DFT results

According to r2SCAN+rVV10, the Mg-Sn-Bi compound MgSn₂Bi [P2₁/m] has an avg. Bader vol. (Mg) of 8.5 Å3, an avg. Bader vol. (Sn) of 28.4 Å3 and an avg. Bader vol. (Bi) of 43.3 Å3.
According to DFT (r2SCAN), the vanadium manganese silicide V₃Mn₃Si₂ [R32] has an avg. Bader vol. (V) of 10.0 Å3, an avg. Bader vol. (Mn) of 11.8 Å3 and an avg. Bader vol. (Si) of 15.3 Å3.
At the DFT (r2SCAN) level, the yttrium ruthenium rhodium carbide YRu₂RhC [P4/mmm] shows an avg. Bader vol. (Y) of 12.9 Å3, an avg. Bader vol. (Ru) of 16.7 Å3, an avg. Bader vol. (Rh) of 16.7 Å3 and an avg. Bader vol. (C) of 7.9 Å3.
According to r2SCAN+rVV10, ordered K₀.₅Na₀.₅AgSe [P3̄m1] has an avg. Bader vol. (K) of 20.6 Å3, an avg. Bader vol. (Na) of 9.0 Å3, an avg. Bader vol. (Ag) of 23.8 Å3 and an avg. Bader vol. (Se) of 32.6 Å3.
At the DFT (r2SCAN) level, Ti2CoIr2CuIn2 [P-4m2] shows an avg. Bader vol. (Ti) of 9.8 Å3, an avg. Bader vol. (Co) of 13.7 Å3, an avg. Bader vol. (Ir) of 22.6 Å3, an avg. Bader vol. (Cu) of 13.6 Å3 and an avg. Bader vol. (In) of 15.2 Å3.
At the DFT (r2SCAN) level, the La-Mg-Pt-In compound La₃Mg₃Pt₂In [P6̄2m] shows an avg. Bader vol. (La) of 24.1 Å3, an avg. Bader vol. (Mg) of 8.7 Å3, an avg. Bader vol. (Pt) of 38.4 Å3 and an avg. Bader vol. (In) of 48.0 Å3.
According to r2SCAN+rVV10, Rb₂LiSbBr₆ [Fm3̄m] has an avg. Bader vol. (Rb) of 31.2 Å3, an avg. Bader vol. (Li) of 3.8 Å3, an avg. Bader vol. (Sb) of 19.3 Å3 and an avg. Bader vol. (Br) of 39.5 Å3.
At the DFT (r2SCAN) level, RaSc₂(SeO₃)₄ [P1̄] shows an avg. Bader vol. (Ra) of 29.5 Å3, an avg. Bader vol. (Sc) of 8.4 Å3, an avg. Bader vol. (Se) of 16.6 Å3 and an avg. Bader vol. (O) of 16.2 Å3.
At the DFT (r2SCAN) level, the Hf-Ni-Pt-Ga compound HfNiPtGa [F4̄3m] shows an avg. Bader vol. (Hf) of 12.3 Å3, an avg. Bader vol. (Ni) of 13.9 Å3, an avg. Bader vol. (Pt) of 21.4 Å3 and an avg. Bader vol. (Ga) of 13.3 Å3.
At the DFT (r2SCAN) level, the hafnium niobium germanide Hf₂NbGe [P4/mmm] shows an avg. Bader vol. (Hf) of 16.4 Å3, an avg. Bader vol. (Nb) of 20.8 Å3 and an avg. Bader vol. (Ge) of 22.2 Å3.
According to DFT (r2SCAN), Sc2RhGa [P4/mmm] has an avg. Bader vol. (Sc) of 11.0 Å3, an avg. Bader vol. (Rh) of 25.7 Å3 and an avg. Bader vol. (Ga) of 22.7 Å3.
According to DFT (r2SCAN), the potassium technetium oxide K₄TcO₅ [I4] has an avg. Bader vol. (K) of 19.9 Å3, an avg. Bader vol. (Tc) of 10.9 Å3 and an avg. Bader vol. (O) of 16.9 Å3.
According to DFT (r2SCAN), the calcium copper silver arsenide Ca₂Cu₃AgAs₄ [P4̄m2] has an avg. Bader vol. (Ca) of 14.0 Å3, an avg. Bader vol. (Cu) of 14.6 Å3, an avg. Bader vol. (Ag) of 19.1 Å3 and an avg. Bader vol. (As) of 23.4 Å3.
According to r2SCAN+U, Co₃(BO₃)₂ [P2₁2₁2] has an avg. Bader vol. (Co) of 9.5 Å3, an avg. Bader vol. (B) of 1.4 Å3 and an avg. Bader vol. (O) of 12.3 Å3.
According to r2SCAN+rVV10, ordered Ba₁.₅Ca₀.₅Pt [C2/m] has an avg. Bader vol. (Ba) of 41.1 Å3, an avg. Bader vol. (Ca) of 31.7 Å3 and an avg. Bader vol. (Pt) of 45.2 Å3.
At the DFT (r2SCAN) level, Sc6Ir7Ga16 [Fm-3m] shows an avg. Bader vol. (Sc) of 11.8 Å3, an avg. Bader vol. (Ir) of 22.7 Å3 and an avg. Bader vol. (Ga) of 15.1 Å3.
According to DFT (r2SCAN), Zn4B6O13 [I-43m] has an avg. Bader vol. (Zn) of 10.6 Å3, an avg. Bader vol. (B) of 1.2 Å3 and an avg. Bader vol. (O) of 12.2 Å3.
At the DFT (r2SCAN) level, Sr₂Ti₆O₁₁N₂ [Cm] shows an avg. Bader vol. (Sr) of 17.7 Å3, an avg. Bader vol. (Ti) of 7.1 Å3, an avg. Bader vol. (O) of 14.0 Å3 and an avg. Bader vol. (N) of 14.2 Å3.
At the DFT (r2SCAN) level, the Pd-Au-Bi compound Pd₂Au₄Bi₃ [C2/m] shows an avg. Bader vol. (Pd) of 18.5 Å3, an avg. Bader vol. (Au) of 21.3 Å3 and an avg. Bader vol. (Bi) of 21.1 Å3.
According to r2SCAN+rVV10, the barium bismuth sulfide BaBiS₃ [P2₁2₁2₁] has an avg. Bader vol. (Ba) of 25.7 Å3, an avg. Bader vol. (Bi) of 23.9 Å3 and an avg. Bader vol. (S) of 29.1 Å3.
At the r2SCAN+U level, YVF6 [Fm-3m] shows an avg. Bader vol. (Y) of 12.6 Å3, an avg. Bader vol. (V) of 7.7 Å3 and an avg. Bader vol. (F) of 16.9 Å3.
At the DFT (r2SCAN) level, the calcium gold germanide CaAu₂Ge₂ [I4/mmm] shows an avg. Bader vol. (Ca) of 14.6 Å3, an avg. Bader vol. (Au) of 24.2 Å3 and an avg. Bader vol. (Ge) of 19.7 Å3.
According to r2SCAN+U+rVV10, the potassium copper manganese chloride KCuMnCl₆ [C2] has an avg. Bader vol. (K) of 21.4 Å3, an avg. Bader vol. (Cu) of 10.9 Å3, an avg. Bader vol. (Mn) of 9.6 Å3 and an avg. Bader vol. (Cl) of 30.8 Å3.
According to r2SCAN+rVV10, Ca₆Bi₂NS [Fm3̄m] has an avg. Bader vol. (Ca) of 15.3 Å3, an avg. Bader vol. (Bi) of 60.0 Å3, an avg. Bader vol. (N) of 19.5 Å3 and an avg. Bader vol. (S) of 30.3 Å3.